DFT results

r2SCAN meta-GGA gives ZrMnGe$_2$ (No. 55) a volumetric mass density of 7.35 g cm⁻³, an energy relative to competing phases of -3 meV per atom, a cohesive energy of the solid of 4.71 eV/atom and a density of states at the Fermi energy of 0.43 per eV per atom.
r2SCAN meta-GGA predicts that CuGa2AsTe2 (I-4m2) has a volumetric mass density of 5.73 g cm⁻³, an energy relative to competing phases of 17 meV per atom and a cohesive energy of the solid of 3.19 eV/atom.
r2SCAN meta-GGA gives MnCo5Ga6 (Immm) a volumetric mass density of 8.82 g cm⁻³, an energy relative to competing phases of 42 meV per atom, a cohesive energy of the solid of 3.83 eV/atom and a density of states at the Fermi energy of 0.31 per eV per atom.
r²SCAN+U+rVV10 gives Sc$_3$MoO$_6$ (No. 148) a volumetric mass density of 4.53 g cm⁻³ and an energy relative to competing phases of 20 meV per atom.
r2SCAN meta-GGA predicts that CaTi$_2$O$_5$ (No. 59) has a volumetric mass density of 3.50 g cm⁻³, an energy relative to competing phases of 24 meV per atom and a cohesive energy of the solid of 6.58 eV/atom.
r2SCAN meta-GGA gives La$_{16}$FePd$_{31}$B$_{32}$C$_{16}$ (No. 121) a volumetric mass density of 7.89 g cm⁻³, an energy relative to competing phases of 34 meV per atom, a cohesive energy of the solid of 5.93 eV/atom and a density of states at the Fermi energy of 0.35 per eV per atom.
r2SCAN meta-GGA predicts that Ruddlesden-Popper Sr$_2$ZrO$_4$ has a volumetric mass density of 5.07 g cm⁻³, an energy relative to competing phases of 34 meV per atom and a cohesive energy of the solid of 6.33 eV/atom.
r2SCAN meta-GGA predicts that FeAl (Pm-3m) (no spin) has a volumetric mass density of 6.00 g cm⁻³, a cohesive energy of the solid of 4.20 eV/atom and a density of states at the Fermi energy of 1.361 per eV per atom. When FeAl (Pm-3m) is measured, the density is 5.56 g/cm³.
r2SCAN meta-GGA predicts that Ti$_4$Zn$_3$Al (No. 47) has a volumetric mass density of 5.53 g cm⁻³, an energy relative to competing phases of -1 meV per atom, a cohesive energy of the solid of 3.65 eV/atom and a density of states at the Fermi energy of 0.46 per eV per atom.
r2SCAN meta-GGA predicts that ZnBeSi$_2$N$_4$ (No. 82) has a volumetric mass density of 4.18 g cm⁻³, an energy relative to competing phases of 51 meV per atom and a cohesive energy of the solid of 5.35 eV/atom.
r2SCAN meta-GGA predicts that Mg$_5$Nb$_4$O$_{15}$ (No. 165) has a volumetric mass density of 4.57 g cm⁻³, an energy relative to competing phases of 210 meV per atom and a cohesive energy of the solid of 5.99 eV/atom.
r2SCAN meta-GGA predicts that Pd13Ga2 (C2/m) has a volumetric mass density of 11.43 g cm⁻³, an energy relative to competing phases of 17 meV per atom, a cohesive energy of the solid of 4.20 eV/atom and a density of states at the Fermi energy of 1.19 per eV per atom.
r²SCAN+rVV10 gives Ru2NbAl (Fm-3m) a volumetric mass density of 9.24 g cm⁻³, an energy relative to competing phases of -184 meV per atom, a cohesive energy of the solid of 6.71 eV/atom and a density of states at the Fermi energy of 0.04 per eV per atom.
r2SCAN meta-GGA gives DyNiAl$_2$ (No. 63) a volumetric mass density of 6.50 g cm⁻³, an energy relative to competing phases of -33 meV per atom and a density of states at the Fermi energy of 0.39 per eV per atom.
r²SCAN+rVV10 gives KGaTe (No. 63) a volumetric mass density of 4.11 g cm⁻³, a cohesive energy of the solid of 2.90 eV/atom and a density of states at the Fermi energy of 0.045 per eV per atom.
r2SCAN meta-GGA gives PbGa2O4 (Ama2) a volumetric mass density of 6.43 g cm⁻³, an energy relative to competing phases of 1 meV per atom and a cohesive energy of the solid of 4.68 eV/atom.